{"compound": "hcp Co", "space_group": "P6_3/mmc, #194", "system": "fluorine interstitial migration, path: the lowest for long-range travel", "method": "RPBE", "remark": "a rival form or path lies close; this method missed its lab check", "energy barrier to migration with the cell volume changed hydrostatically by -1.5% [eV]": 0.370, "energy barrier to migration with the cell volume changed hydrostatically by +1.5% [eV]": 0.370, "Em at -2% biaxial (001) in-plane strain [eV]": 0.357, "Em under [100] uniaxial stress at -1% strain (most favourable orientation) [eV]": 0.348, "Em under [100] uniaxial stress at +1% strain (most favourable orientation) [eV]": 0.336}
{"compound": "amorphous InGaO_x (In/Ga = 1/1)", "system": "O atom (bonded to 1 In and 3 Ga; to 1 In and 2 Ga without the defect; 3.07 Å from the defect) at an O vacancy (charge +2; the missing O was bonded to 1 In and 2 Ga; nearest metals Ga at 1.8 Å, In at 2.3 Å, Ga at 2.7 Å, Ga at 2.8 Å and In at 3.2 Å)", "method": "r2SCAN", "remark": "not checked against measurements; a learned potential made the glass; includes a lasting rearrangement of the glass; without the cell's charged background, about 0.2 eV higher per unit of positive charge; with the core hole its sign may differ", "initial-state O 1s core-level binding energy shift relative to the O average in the defect-free film [eV]": 0.20, "initial-state ΔBE(O 1s) vs. the same atom without the defect [eV]": 0.03}
{"compound": "wurtzite AlN with 50% Lu on the cation sublattice", "system": "stress-free, Al24Lu24N48 SQS supercell, one configuration", "method": "HSE06", "ε⊥(0) relative to c at fixed strain": 10.08, "static relative permittivity εr along c at constant strain": 14.17}
{"compound": "α-quartz SiO2", "system": "N(O)–C(O) center, q = 0, S = 1/2, approximately C1 symmetry", "method": "HSE06", "N↑ − N↓ summed over all C atoms [electrons]": 0.67, "N↑ − N↓ summed over all N atoms [electrons]": 0.17, "N↑ − N↓ summed over all O atoms [electrons]": 0.09, "N↑ − N↓ summed over all Si atoms [electrons]": 0.07}
{"compound": "amorphous InGaZnO4", "system": "Zn atom (bonded to 4 O; 2.73 Å from the defect) at interstitial H (charge -1; as H on metal; nearest metals Zn at 1.7 Å, Ga at 1.7 Å, Zn at 2.7 Å, Ga at 3.2 Å and Ga at 3.2 Å)", "method": "LAK on r2SCAN geometries", "remark": "such values missed their lab check; a learned potential made the glass; usually not the lowest form at this charge", "C_Q(⁶⁷Zn) [MHz]": -21.3}
{"compound": "Nb", "space_group": "Im-3m, #229", "system": "free-standing (111) nanofilm (thickness 1.15 nm), 12 monolayers", "method": "r2SCAN", "remark": "this method missed its lab check on elements' work functions; magnetic here, unlike the bulk, perhaps spuriously", "electron work function [eV]": 3.85}
{"compound": "a-In–Ga–Zn–O with cation ratio In:Ga:Zn = 3:1:2", "system": "In atom (with a share of the trapped electrons; neighbours O at 2.10, 2.24 and 2.34 Å; nearest metal Zn at 2.96 Å; 3.68 Å from the defect) at interstitial H (charge -1; as a hydroxyl; nearest metals Zn at 2.4 Å, Zn at 2.4 Å, In at 2.6 Å, In at 2.7 Å and In at 2.9 Å)", "method": "LAK on r2SCAN geometries", "remark": "such values missed their lab check, which had only other elements; a learned potential made the glass; the structure isn't a minimum in HSE06; it may ionize in a larger cell; metals trap two of the electrons, and in HSE06 such forms are almost never as stable as charge +1; includes a lasting rearrangement of the glass", "¹¹⁵In nuclear quadrupole coupling constant (C_Q) [MHz]": 308, "electric field gradient asymmetry parameter": 0.63}
{"compound": "adsorbate-free Pt(111) surface", "system": "ordered monolayer of the thiol C12H26S (R-SH → RS* + ½ H2, R = dodecyl), 3.75 molecules/nm², 1 per cell", "method": "optB88-vdW on rev-vdW-DF2 geometries", "remark": "not checked against measurements; noisy by about 0.05 eV", "work function of the bare surface [eV]": 5.98}
{"compound": "Ru(0001), with a quarter layer of O in hcp hollows (2×2)", "system": "C atom (bonded to 2 H and 2 C; one of 2 alike) of intact adsorbed BuOH, coverage 0.99 per nm²", "method": "RPBE ΔSCF on r2SCAN+rVV10 geometries", "remark": "not checked against measurements; the hole is probably overscreened in this small cell", "core-level C 1s binding-energy shift (relative to C bonded to 2 H and 2 C in gaseous BuOH, 1.52 and 1.52 Å from its heavy neighbours, after adding the adsorbate-free surface's work function) [eV]": -0.63}
{"compound": "attack of aqueous HCl that severs the Zn–O bond of Zn(OH)(H2O)2–OZn(OH)(H2O)2 (a molecular model of indium, gallium, zinc or tin oxides such as IGZO or ITO)", "system": "with 3 extra waters treated explicitly, 1 mol L⁻¹ preassembled etchant, metal first coordinates the incoming group", "method": "ωB97M-V/C-PCM//B3LYP-D4", "remark": "this method missed its lab check; the change with temperature is unreliable; the metal has fewer neighbors than in many solids, so may react far more easily than its film; the metal may hold too few waters; ωB97M-V's barriers on metals are below measured ones; forms with a further bridge, which can be much lower, were left out", "log10 k (Eyring, per bond, k in s⁻¹, 80 °C, 1 M preassociated etchant)": 6.5}
{"compound": "Zr-doped wurtzite AlN with Zr on 6.25% of cation sites and charge-compensating vacancies on 2.08% of cation sites", "system": "(0001) growth plane, +3% biaxial strain, one quasi-random Al44Zr3N48 simulation cell, free of domain walls", "method": "PBEsol", "remark": "not checked against measurements", "piezoelectric stress coefficient e33 [C m⁻²]": 2.94, "piezoelectric stress coefficient e31 [C m⁻²]": -0.52, "piezoelectric stress coefficient e15 [C m⁻²]": -0.11, "clamped-film piezoelectric coefficient e31,f [C m⁻²]": -2.11}
{"compound": "half-Heusler NiZnSb", "method": "PBEsol", "remark": "not checked against measurements", "Fermi surface area (both spin channels included) [Å⁻²]": 31.3, "⟨vF⟩ [×10⁵ m/s]": 9.02, "DOS at EF [states/(eV atom)]": 0.369}
{"compound": "gas-phase reaction Ti(NH2)(NMe2)3 → Ti(NMe2)3 + NH2", "method": "a collision-limit estimate on CCSD(T)//PBE0-D3(BJ)", "remark": "not checked against measurements", "log₁₀ of the upper-bound high-pressure-limit rate coefficient in s⁻¹ at 200 °C": -25.1, "log₁₀ of the upper-bound high-pressure-limit rate coefficient in s⁻¹ at 300 °C": -17.7, "log₁₀ of the upper-bound high-pressure-limit rate coefficient in s⁻¹ at 400 °C": -12.5}
{"compound": "a-In–Ga–Zn–O with cation ratio In:Ga:Zn = 1:3:6", "system": "O atom (bonded to 1 Ga and 3 Zn; 3.96 Å from the defect) at an O vacancy (charge 0; the missing O was bonded to 1 In, 1 Ga and 1 Zn; nearest metals Ga at 1.7 Å, In at 1.8 Å, Zn at 2.5 Å, Zn at 3.3 Å and Zn at 3.5 Å)", "method": "HSE06 on r2SCAN geometries", "remark": "such values missed their lab check; a learned potential made the glass", "¹⁷O quadrupolar coupling constant C_Q [MHz]": -1.18}
{"compound": "Ge-doped GaAs (F-43m, 6.25% of Ga sites substituted, 1.4×10²¹ cm⁻³)", "system": "neutral dopants on a regular lattice, r2SCAN cell of the dopant-free crystal, SOC off", "method": "TASK on r2SCAN geometries", "remark": "the same calculation in HSE06 missed its lab check; the sampled k-points may miss some valleys", "optical band gap widening (undoped host, same electron concentration, jellium background) [eV]": 0.876, "electron optical effective mass (undoped host, same electron concentration, jellium background) [m₀]": 0.237, "unscreened free-carrier plasma energy of the undoped crystal with as many electrons and a uniform neutralising background [eV]": 2.83}
{"compound": "α-Al2O3", "space_group": "R-3c", "system": "Si on Al's site next to a vacancy of Al, charge -1, spin 1/2, about C1 symmetry, nucleus: Al with 6 O at 1.91 to 1.93 Å, part of the defect, 3.75 Å from the atom with the most spin", "method": "PBEsol on HSE06 geometries", "e²qQ/h of ²⁷Al [MHz]": 3.58, "Voronoi spin population of the atom [electrons]": 0.000}